Relaxed structures from a DFT study of Fe on Zn's site in ZnSe (F-43m)

They can include metastable forms and reference structures, such as a clean host or a free molecule. Learned potentials proposed many of the starting structures, and made any amorphous part.

A periodic cell (FeSe108Zn107, charge +1, net moment 5 μB), relaxed in HSE06:
216
Lattice="0 16.9995 0 -16.9995 0 0 0 0 16.9995" pbc="T T T"
Zn -11.315 0 0
Zn -5.685 0 0
Fe 0.001 0.001 -0.001
Zn -8.5 2.837 0
Zn -2.855 2.855 0.033
Zn -11.333 5.666 -0.001
Zn -5.666 5.666 0.001
Zn 0 5.685 0
Zn -14.162 8.5 0
Zn -8.5 8.5 0
Zn -2.837 8.5 0
Zn -11.333 11.333 0.001
Zn -5.666 11.333 -0.001
Zn 0 11.314 0
Zn -14.145 14.144 0.033
Zn -8.5 14.162 0
Se -15.604 1.395 1.395
Se -9.913 1.418 1.417
Se -4.258 1.415 1.415
Se -12.757 4.243 1.418
Se -7.083 4.251 1.416
Se -1.415 4.258 1.415
Se -15.582 7.087 1.417
Se -9.918 7.081 1.415
Se -4.25 7.083 1.416
Se -12.749 9.917 1.415
Se -7.081 9.919 1.416
Se -1.418 9.913 1.418
Se -15.585 12.741 1.415
Se -9.916 12.749 1.416
Se -4.242 12.757 1.418
Se -12.741 15.585 1.415
Se -7.086 15.582 1.418
Se -1.393 15.606 1.393
Zn -8.5 0 2.837
Zn -11.327 2.833 2.833
Zn -5.676 2.841 2.841
Zn -14.167 5.672 2.833
Zn -8.5 5.668 2.834
Zn -2.841 5.676 2.841
Zn -11.331 8.499 2.834
Zn -5.669 8.5 2.834
Zn 0 8.5 2.837
Zn -14.158 11.323 2.841
Zn -8.499 11.331 2.834
Zn -2.833 11.327 2.833
Zn -11.323 14.158 2.841
Zn -5.673 14.166 2.833
Zn -2.855 0.032 2.855
Zn -0.033 2.855 2.855
Zn -16.967 14.145 2.855
Zn -14.145 16.966 2.855
Se -12.757 1.419 4.242
Se -15.581 4.243 4.242
Se -9.917 4.249 4.249
Se -12.751 7.082 4.249
Se -7.083 7.083 4.249
Se -9.916 9.916 4.249
Se -4.249 9.918 4.249
Se -7.082 12.751 4.249
Se -1.418 12.757 4.242
Se -4.242 15.581 4.242
Se -7.083 1.416 4.25
Se -1.415 1.415 4.258
Se -4.25 4.25 4.25
Se -1.416 7.083 4.25
Se -15.584 9.917 4.25
Se -12.749 12.75 4.25
Se -15.585 15.585 4.258
Se -9.917 15.584 4.25
Zn -11.333 -0.001 5.666
Zn -5.666 0.001 5.666
Zn 0 0 5.685
Zn -14.167 2.833 5.673
Zn -8.5 2.834 5.669
Zn -2.841 2.841 5.676
Zn -11.332 5.667 5.667
Zn -5.669 5.669 5.669
Zn -0.001 5.666 5.666
Zn -14.165 8.499 5.668
Zn -8.5 8.5 5.668
Zn -2.834 8.5 5.669
Zn -11.33 11.33 5.669
Zn -5.667 11.332 5.667
Zn 0.001 11.333 5.666
Zn -14.159 14.158 5.676
Zn -8.499 14.165 5.669
Zn -2.833 14.166 5.673
Se -15.582 1.418 7.086
Se -9.918 1.416 7.081
Se -4.25 1.416 7.083
Se -12.751 4.249 7.082
Se -7.083 4.249 7.083
Se -1.416 4.251 7.083
Se -15.584 7.081 7.081
Se -9.917 7.083 7.083
Se -4.249 7.083 7.083
Se -12.75 9.916 7.083
Se -7.083 9.917 7.083
Se -1.416 9.918 7.081
Se -15.584 12.749 7.083
Se -9.916 12.75 7.083
Se -4.249 12.751 7.082
Se -12.749 15.584 7.083
Se -7.081 15.584 7.081
Se -1.418 15.582 7.086
Zn -14.163 0 8.5
Zn -8.5 0 8.5
Zn -2.837 0 8.5
Zn -11.331 2.834 8.499
Zn -5.669 2.834 8.5
Zn 0 2.837 8.5
Zn -14.165 5.668 8.499
Zn -8.5 5.668 8.5
Zn -2.834 5.668 8.5
Zn -11.332 8.5 8.5
Zn -5.668 8.5 8.5
Zn 0 8.5 8.5
Zn -14.165 11.331 8.5
Zn -8.5 11.332 8.5
Zn -2.834 11.331 8.499
Zn -11.331 14.165 8.501
Zn -5.669 14.165 8.499
Zn 0 14.162 8.5
Se -12.749 1.416 9.916
Se -7.081 1.416 9.918
Se -1.417 1.418 9.913
Se -9.916 4.25 9.916
Se -4.249 4.249 9.917
Se -15.584 4.251 9.916
Se -12.75 7.083 9.916
Se -7.083 7.083 9.917
Se -1.415 7.081 9.918
Se -15.584 9.919 9.918
Se -9.917 9.917 9.917
Se -4.249 9.916 9.916
Se -1.416 12.749 9.916
Se -12.751 12.751 9.917
Se -7.083 12.75 9.916
Se -15.582 15.582 9.913
Se -9.918 15.584 9.918
Se -4.25 15.584 9.917
Zn -11.333 0.001 11.333
Zn -5.666 -0.001 11.333
Zn 0 0 11.314
Zn -14.158 2.841 11.323
Zn -8.499 2.834 11.331
Zn -2.833 2.833 11.327
Zn -11.33 5.669 11.33
Zn -5.667 5.667 11.332
Zn 0.001 5.666 11.333
Zn -14.165 8.5 11.331
Zn -8.5 8.5 11.332
Zn -2.834 8.499 11.331
Zn -11.332 11.332 11.332
Zn -5.669 11.33 11.33
Zn -0.001 11.333 11.333
Zn -14.167 14.167 11.327
Zn -8.5 14.165 11.331
Zn -2.841 14.158 11.323
Se -15.584 1.415 12.741
Se -9.916 1.416 12.749
Se -12.749 4.25 12.749
Se -15.584 7.083 12.749
Se -9.916 7.083 12.75
Se -1.415 9.917 12.749
Se -4.25 12.75 12.749
Se -7.083 15.584 12.749
Se -1.415 15.585 12.741
Se -4.242 1.419 12.757
Se -7.082 4.249 12.751
Se -1.418 4.243 12.757
Se -4.249 7.082 12.751
Se -12.751 9.918 12.751
Se -7.083 9.916 12.75
Se -15.581 12.757 12.757
Se -9.917 12.751 12.751
Se -12.757 15.581 12.757
Zn -14.145 0.032 14.145
Zn -16.967 2.855 14.144
Zn -0.033 14.144 14.145
Zn -2.855 16.966 14.145
Zn -8.5 0 14.163
Zn -11.323 2.841 14.158
Zn -5.673 2.833 14.167
Zn -14.158 5.676 14.158
Zn -8.499 5.668 14.165
Zn -2.833 5.672 14.167
Zn -11.331 8.5 14.165
Zn -5.668 8.499 14.165
Zn 0 8.5 14.163
Zn -14.167 11.327 14.167
Zn -8.5 11.331 14.165
Zn -2.841 11.323 14.158
Zn -11.327 14.167 14.167
Zn -5.676 14.158 14.158
Se -12.741 1.415 15.584
Se -7.086 1.418 15.582
Se -1.395 1.395 15.604
Se -4.242 4.242 15.581
Se -15.584 4.258 15.584
Se -9.916 4.251 15.584
Se -12.749 7.083 15.584
Se -7.081 7.081 15.584
Se -1.417 7.087 15.582
Se -15.582 9.913 15.582
Se -9.918 9.919 15.584
Se -4.25 9.917 15.584
Se -7.083 12.749 15.584
Se -1.415 12.741 15.585
Se -12.757 12.757 15.581
Se -15.605 15.605 15.605
Se -9.913 15.582 15.582
Se -4.258 15.585 15.585
Zn -14.145 2.855 16.967
Zn -2.855 14.145 16.967

A periodic cell (FeSe108Zn107, net moment 4 μB), relaxed in HSE06:
216
Lattice="0 16.9995 0 -16.9995 0 0 0 0 16.9995" pbc="T T T"
Zn -11.334 0 0
Zn -5.666 0 0
Fe 0.001 0.001 -0.001
Zn -14.159 2.844 0.001
Zn -8.5 2.833 0
Zn -2.841 2.844 -0.001
Zn -11.329 5.67 -0.001
Zn -5.67 5.67 0.001
Zn 0 5.668 0
Zn -14.166 8.5 0
Zn -8.5 8.5 0
Zn -2.834 8.5 0
Zn -11.329 11.33 0.001
Zn -5.67 11.33 -0.001
Zn 0 11.332 0
Zn -14.159 14.155 -0.001
Zn -8.5 14.166 0
Zn -2.841 14.156 0.001
Se -15.577 1.44 1.423
Se -9.917 1.417 1.416
Se -4.248 1.417 1.416
Se -7.083 4.249 1.417
Se -12.744 4.257 1.418
Se -1.418 4.254 1.418
Se -15.583 7.084 1.417
Se -9.914 7.084 1.418
Se -4.251 7.085 1.417
Se -12.748 9.915 1.417
Se -7.085 9.916 1.418
Se -1.417 9.916 1.417
Se -15.581 12.746 1.418
Se -4.255 12.743 1.418
Se -9.917 12.751 1.417
Se -12.752 15.584 1.416
Se -7.083 15.583 1.416
Se -1.422 15.561 1.422
Zn -14.167 0.002 2.833
Zn -8.5 0 2.833
Zn -11.333 2.834 2.833
Zn -5.666 2.832 2.833
Zn 0 2.844 2.841
Zn -14.165 5.67 2.834
Zn -8.499 5.666 2.834
Zn -2.835 5.669 2.835
Zn -11.332 8.5 2.834
Zn -5.668 8.5 2.834
Zn 0 8.5 2.834
Zn -14.165 11.331 2.835
Zn -8.5 11.334 2.834
Zn -2.834 11.33 2.834
Zn -11.334 14.168 2.833
Zn -5.667 14.166 2.833
Zn -0.001 14.156 2.841
Zn -2.833 16.997 2.832
Se -12.75 1.418 4.25
Se -7.083 1.416 4.249
Se -1.416 1.416 4.247
Se -4.25 4.25 4.25
Se -12.75 12.75 4.25
Se -15.584 15.584 4.248
Se -9.917 15.584 4.249
Se -4.25 15.582 4.25
Se -9.916 4.25 4.25
Se -15.581 4.257 4.255
Se -12.748 7.084 4.251
Se -7.083 7.083 4.251
Se -1.417 7.085 4.251
Se -15.582 9.915 4.251
Se -9.916 9.917 4.251
Se -4.252 9.916 4.251
Se -1.418 12.743 4.255
Se -7.084 12.751 4.25
Zn -11.333 0.001 5.666
Zn -5.666 0 5.666
Zn 0 0 5.665
Zn -14.167 2.834 5.667
Zn -8.499 2.833 5.667
Zn -2.833 2.832 5.665
Zn -11.332 5.666 5.667
Zn -5.667 5.666 5.667
Zn -0.001 5.67 5.67
Zn -14.165 8.5 5.668
Zn -8.5 8.5 5.667
Zn -2.835 8.5 5.668
Zn -11.333 11.334 5.667
Zn -5.667 11.334 5.667
Zn 0.001 11.33 5.67
Zn -14.167 14.168 5.665
Zn -8.5 14.167 5.667
Zn -2.833 14.166 5.667
Se -15.583 1.417 7.083
Se -9.916 1.417 7.083
Se -4.25 1.416 7.083
Se -12.749 4.25 7.084
Se -7.083 4.25 7.083
Se -1.417 4.249 7.083
Se -15.582 7.084 7.085
Se -9.916 7.083 7.083
Se -4.251 7.083 7.083
Se -12.749 9.917 7.083
Se -7.083 9.917 7.083
Se -1.418 9.916 7.085
Se -15.582 12.751 7.083
Se -9.916 12.751 7.083
Se -4.251 12.751 7.083
Se -12.75 15.584 7.083
Se -7.083 15.584 7.083
Se -1.416 15.583 7.083
Zn -14.167 0 8.5
Zn -8.5 0 8.5
Zn -2.833 0 8.5
Zn -11.333 2.833 8.5
Zn -5.667 2.833 8.499
Zn 0 2.833 8.5
Zn -14.166 5.666 8.5
Zn -8.5 5.666 8.5
Zn -2.834 5.666 8.499
Zn -11.333 8.5 8.5
Zn -5.667 8.5 8.5
Zn 0 8.5 8.5
Zn -14.166 11.334 8.499
Zn -8.5 11.334 8.5
Zn -2.834 11.334 8.5
Zn -11.333 14.167 8.499
Zn -5.667 14.167 8.5
Zn 0 14.166 8.5
Se -12.75 1.416 9.917
Se -7.083 1.417 9.916
Se -1.416 1.417 9.917
Se -15.582 4.249 9.916
Se -9.916 4.25 9.916
Se -4.251 4.25 9.916
Se -12.749 7.083 9.916
Se -7.083 7.083 9.916
Se -1.418 7.084 9.914
Se -15.582 9.916 9.914
Se -9.916 9.917 9.916
Se -4.251 9.917 9.916
Se -12.749 12.751 9.916
Se -7.083 12.751 9.916
Se -1.417 12.751 9.916
Se -15.583 15.583 9.917
Se -9.916 15.584 9.916
Se -4.25 15.584 9.917
Zn -11.333 0 11.333
Zn -5.666 0.001 11.333
Zn 0 0 11.334
Zn -14.167 2.832 11.334
Zn -8.5 2.833 11.333
Zn -2.833 2.834 11.332
Zn -11.333 5.666 11.333
Zn -5.667 5.666 11.332
Zn 0.001 5.67 11.329
Zn -14.165 8.5 11.332
Zn -8.5 8.5 11.333
Zn -2.835 8.5 11.331
Zn -11.332 11.334 11.332
Zn -5.667 11.334 11.333
Zn -0.001 11.329 11.329
Zn -14.167 14.166 11.332
Zn -8.499 14.167 11.333
Zn -2.833 14.168 11.334
Se -9.917 1.416 12.75
Se -4.25 1.418 12.75
Se -12.75 4.25 12.749
Se -7.084 4.25 12.749
Se -1.418 4.257 12.744
Se -15.582 7.085 12.748
Se -9.916 7.083 12.749
Se -4.252 7.084 12.748
Se -12.748 9.916 12.748
Se -7.083 9.917 12.749
Se -1.417 9.915 12.748
Se -15.581 12.743 12.744
Se -9.916 12.751 12.749
Se -4.25 12.75 12.749
Se -12.75 15.582 12.749
Se -7.083 15.584 12.75
Se -15.584 1.416 12.752
Se -1.416 15.584 12.752
Zn -8.5 0 14.167
Zn -2.833 0.003 14.167
Zn -11.334 2.832 14.166
Zn -5.667 2.834 14.166
Zn -0.001 2.844 14.158
Zn -14.165 5.669 14.165
Zn -8.501 5.666 14.165
Zn -2.834 5.67 14.165
Zn -11.332 8.5 14.165
Zn -5.668 8.5 14.165
Zn 0 8.5 14.165
Zn -14.165 11.33 14.165
Zn -8.499 11.334 14.165
Zn -2.835 11.331 14.165
Zn -11.333 14.166 14.166
Zn -5.665 14.168 14.166
Zn 0 14.155 14.159
Zn -14.167 16.997 14.167
Se -12.752 1.416 15.583
Se -7.083 1.417 15.583
Se -1.423 1.44 15.576
Se -9.917 4.249 15.582
Se -15.581 4.254 15.581
Se -4.256 4.257 15.581
Se -12.748 7.085 15.582
Se -7.085 7.084 15.582
Se -1.417 7.084 15.582
Se -15.583 9.916 15.582
Se -9.914 9.916 15.582
Se -4.251 9.915 15.582
Se -12.744 12.743 15.581
Se -1.418 12.746 15.581
Se -7.083 12.751 15.582
Se -15.577 15.56 15.577
Se -9.917 15.583 15.583
Se -4.248 15.584 15.583
